Simulation summary

Cd2Hg2SSe3 in R3m, P substituting for Se (next to 3 Cd and 1 Hg), 1 in 12 | hybrid DFT (HSE06) (remark: doubtful: it includes the strain energy of another functional's geometry) | ΔE_sub: 2.3 eV
BaAl2O4 (barium aluminum oxide) in P6_322, Sc_Al, 1-in-12 replacement | DFT (r2SCAN) | ΔE_sub: 0.0 eV
Ga2Al3N5 in Imm2, Si substituting for Ga, 1 in 10 | DFT (LDA) (remark: doubtful: it includes the strain energy of another functional's geometry) | ΔE_sub: 0.1 eV
Yb5Cu2Cd in Fmmm, Hf substituting for Yb (3-fold site), 1 in 20 | SevenNet-l3i5 (machine-learned potential) | ΔE_sub: 1.3 eV
La10Ge3As3 in P-62m, Pb_Ge, 1-in-6 replacement | rev-vdW-DF2 (remark: doubtful: it includes the strain energy of another functional's geometry) | ΔE_sub: 0.6 eV
D024 TiPt3 in P63/mmc, Au substituting for Pt (site 1 of 2), 1 in 24 | DFT-PBEsol | ΔE_sub: 0.9 eV
Pt4Ni2GeSi2 in Pm, Sb_Si (site 2 of 2), 1-in-8 replacement | r²SCAN+rVV10 | ΔE_sub: 1.9 eV
Rh4CuAl3 in Pmmm, Li_Cu, 1-in-4 replacement | hybrid DFT (HSE06) | ΔE_sub: -0.7 eV
Pd2Te3 in R-3c, Br substituting for Te, 1 in 18 | PET-OMAD-S (machine-learned potential) | ΔE_sub: 0.0 eV
CuBS2 in I-42d, Hg_B, 1-in-10 replacement | r²SCAN+rVV10 | ΔE_sub: 2.1 eV
rock-salt TiN in Fm-3m, Lu substituting for Ti, 1 in 16 | optB88-vdW | ΔE_sub: 0.6 eV
ordered Zr0.8Ti0.2C in C2/m, Na_Zr (site 1 of 2), 1-in-12 replacement | PET-OMat-S (machine-learned potential) | ΔE_sub: 6.6 eV
Y2ScAs2 in P4/mbm, P_As, 1-in-12 replacement | DFT-PBEsol | ΔE_sub: -0.2 eV
Ta2VSi2 in P4/mbm, Cr_V, 1-in-6 replacement | revTPSS (remark: doubtful: it includes the strain energy of another functional's geometry) | ΔE_sub: 0.7 eV
Pt2Ni3 in I4/mmm, Cu substituting for Pt, 1 in 10 | PET-OMat-S (machine-learned potential) | ΔE_sub: -0.1 eV
Cd5ZnS4Se2 in P1, Cl_S (site 1 of 4), 1-in-8 replacement | DFT (r2SCAN) | ΔE_sub: 0.8 eV